formula; symmetry; case; method; (0/-) acceptor level above the valence band [eV]; (0/-) acceptor level below the conduction band [eV]
AgZn2AlTe4; I-42m, No. 121; N replacing Te (N_Te); r²SCAN+rVV10 with HSE06 band edges; 0.05; 2.03